First-principles data

1. Nb3Al (Pm-3n): r2SCAN (remark: not checked against measurements) bulk ballistic G/A along [111] (T = 300 K) 1.02 ×10¹⁵ S/m²
2. Hf1 N1 (Fm-3m): PBEsol + non-self-consistent spin-orbit coupling on rescaled r2SCAN geometries (remark: not checked against measurements) bulk ballistic G/A along [100] (T = 300 K) 1.05 ×10¹⁵ S/m²
3. N1 Ta2 (P-3m1): RPBE on rescaled r2SCAN geometries (remark: not checked against measurements) bulk ballistic G/A along [2-1-10] (T = 300 K) 0.679 ×10¹⁵ S/m²
4. Ti (P63/mmc): r2SCAN (remark: not checked against measurements) bulk ballistic G/A along [2-1-10] (T = 300 K) 0.612 ×10¹⁵ S/m²
5. Al2 Au1 (Fm-3m): r2SCAN (remark: not checked against measurements) bulk ballistic G/A along [011] (T = 300 K) 0.712 ×10¹⁵ S/m²
6. Ni (Fm-3m): PBEsol (remark: not checked against measurements) bulk ballistic G/A along [110] (T = 300 K) 1.90 ×10¹⁵ S/m²
7. Al3 Ir1 (P63/mmc): PBEsol + non-self-consistent spin-orbit coupling on rescaled r2SCAN geometries (remark: not checked against measurements) bulk ballistic G/A along [10-10] (T = 300 K) 0.261 ×10¹⁵ S/m²
8. Al2 Pt1 (Fm-3m): RPBE on rescaled r2SCAN geometries (remark: not checked against measurements) bulk ballistic G/A along [001] (T = 300 K) 0.899 ×10¹⁵ S/m²